Computed values

At the PBE0-D3(BJ)//ωB97X-D3(BJ) level, the gas-phase dissociative electron attachment e⁻ + ZnCl(StBu) → Zn(StBu) + Cl⁻ (remark: not checked against measurements) shows a thermochemical threshold Eth(0 K) of 0.92 eV. According to a mean-field microkinetic model on r2SCAN+rVV10//rev-vdW-DF2 (worse than guessing on published processes), thermal-mode ALD Rh on Rh(111) (precursor: Rh(CH2CHCH2)(CO)2, co-reactant: HCHO) (doses: 10 Pa for 2 s then 100 Pa for 10 s, with 5 s purges) (remark: this model missed its lab check; the model has no sink for the precursor's carbon, so any that stays limits growth; the slab's lower magnetic state isn't used; self-limited growth, with solid C favoured) has a net Rh loading per cycle at T = 200 °C of 3.6 atoms/nm². At the r2SCAN ΔSCF on r2SCAN+rVV10 geometries level, a surface Hf atom (bonded to 6 O, and to Si of the adsorbate; 1.3 Å below the adsorbate-free surface's top heavy atom) beside reacted Si2H6 (split into SiH3 (on O) and SiH3 (on Hf)) on bare (-111) surface of monoclinic HfO2 (coverage 0.76 per nm²) (remark: its lab check passed, but had no case like this; other products may be lower; less sure for a transition metal in a compound) shows a Hf 4f7/2 chemical shift referenced to the substrate's own Hf 4f7/2 line of -0.26 eV, a Hf 4f7/2 XPS shift due to initial-state effects, measured from the substrate's own peak of -0.16 eV and a Hf 4f7/2 final-state shift vs. the substrate line of -0.10 eV. According to r2SCAN meta-GGA, a freestanding nanowire (growth direction [010], diameter 0.58 nm) of iridium monosilicide (IrSi) [Pnma] (6 atoms per repeat, as Ir3Si3) (remark: magnetic here, unlike the bulk, perhaps spuriously) has an average relaxation-induced bond strain with respect to the ideal as-cut geometry of -2.5 % and a maximum transverse internuclear separation d_max in the wire of 4.0 angstrom. According to r2SCAN meta-GGA, an H atom (of a hydroxyl; nearest O at 1.000 and 1.62 Å; its O has Zn at 2.03 Å (which has 5 O), In at 2.18 Å (6 O), In at 2.36 Å (6 O)) at interstitial H (charge -1; as a hydroxyl; nearest metals Zn at 2.5 Å, In at 2.6 Å, In at 2.8 Å, In at 2.9 Å and In at 2.9 Å) in In-Zn-O in the amorphous phase (In:Zn at. ratio 5:1) (remark: such values missed their lab check, which had only other elements; a learned potential made the glass; it may ionize in a larger cell; metals trap two of the electrons, and in HSE06 such forms are almost never as stable as charge +1; includes a lasting rearrangement of the glass) has a ²H quadrupole coupling C_Q (eQV_zz/h) of 0.190 MHz and an asymmetry parameter of the nuclear quadrupole interaction of 0.02. According to r2SCAN+rVV10, the etch step (*Si)2SiCl2 + Cl(g) → (*Si)SiCl3 + *Si• (Cl• breaking the Si-Si back bond; once the site has reacted with 1 Cl2) on Si(100)-(2×1), with one Cl on each dimer atom (1.18 nm² cell) (remark: this method missed its lab check on barriers; includes the strain of a crowded layer; semilocal DFT tends to lower or remove radicals' barriers; the path was followed in a higher electronic state; the saddle may be that of another motion; without the halogen atom's spin-orbit coupling) has a TS energy relative to separated reactants of -0.32 eV. At the r2SCAN+SOC level, fluorite-type PtIn2 (r2SCAN structure) shows a ρλ at constant λ of 9.79 ×10⁻¹⁶ Ω m². At the r2SCAN+rVV10 level, the reaction MoCl5 → MoCl4* + Cl* at a full inhibitor layer of trimethoxy(propyl)silane (bound by Si(nPr)(OMe)3 → SiC5H13O2* + CH2O* + ½ H2; 2.0 per nm²), less one molecule per cell, on clean (110) facet of Mo (1.54 nm² cell) shows a q_Bader of the reacting Cl atom at the transition state of -0.64 e. At the r2SCAN-D4//ωB97X-D3(BJ) level, the gas-phase dissociative ionization e⁻ + C6H5F → C6H4F⁺ (SMILES Fc1[c]cccc1) + H + 2 e⁻ (parent molecule: fluorobenzene) shows a thermochemical threshold Eth(0 K) of 13.67 eV. According to HSE06 on r2SCAN+rVV10 geometries, baddeleyite-type TiO2 with 2 Hf for Ti in 8 formula units (one quasi-random cell, stress-free) (remark: not checked against measurements; these methods wrongly put other TiO2 phases below rutile; the baddeleyite-type cell's phonons weren't tested) has an energy relative to rutile of 85.5 meV per formula unit. At the r2SCAN meta-GGA level, an additional gallium atom in the amorphous Al2O3 matrix (charge +3, mean over cells' lowest sites) (remark: a learned potential made the glass) shows a net atomic charge of Ga from Bader analysis of 1.97 e and a total magnetic moment of 0 Bohr magnetons. According to a collision-limit estimate on CCSD(T)//PBE0-D3(BJ), the gas-phase reaction SeH(OH) → SeH + OH (remark: not checked against measurements) has a common logarithm of an upper bound on the high-pressure-limit rate constant in s⁻¹ at 200 °C of -11.3, a common logarithm of an upper bound on the high-pressure-limit rate constant in s⁻¹ at 300 °C of -6.5 and a common logarithm of an upper bound on the high-pressure-limit rate constant in s⁻¹ at 400 °C of -3.0. At the HISS level, W on Ga's site with added H near the interface of amorphous Al2O3 on amorphous InGaZnO4 (0.5 Å into the amorphous InGaZnO4 from interface 1) (remark: one site in one model; shallow levels aren't counted; the passivant doesn't stay bonded at the defect; includes a wider rearrangement of the stack) shows an only stable charge state within the gap of amorphous InGaZnO4 of 4 e. At the LAK on r2SCAN geometries level, an O atom (bonded to 1 In and 2 Ga; 3.10 Å from the defect) at an O vacancy holding one H (charge +1; as H on metal; the missing O was bonded to 3 In and 1 Zn; nearest metals Zn at 2.0 Å, In at 2.0 Å, In at 2.7 Å, In at 3.1 Å and Ga at 3.3 Å) in InGaZnO4 quenched into the amorphous state at 3 K ps⁻¹ (remark: such values missed their lab check; a learned potential made the glass) shows a ¹⁷O C_Q of 4.01 MHz. At the PBEsol + Boltzmann transport with a constant mean free path level, Nb5Ga13 [Cmmm] (r2SCAN structure, axes c < a < b) (remark: the same calculation in r2SCAN missed its lab check; so anisotropic that a polycrystal's value can lie far from the mean) shows an apparent Hall density at T = 295 K based on the magnitude of the average RH of 0.865 ×10²² cm⁻³ and a μH(295 K) per nm of mean free path of 2.59 cm²/Vs. At the HSE06 hybrid DFT level, As_Si-C_O in alpha-quartz silica (charge 0, spin 1/2, about C1 symmetry, nucleus: O with 1 Si at 1.61 Å and 1 As at 1.80 Å, 2.74 Å from the atom with the most spin) shows a PAW-sphere p spin population of the atom of 0.023 electrons.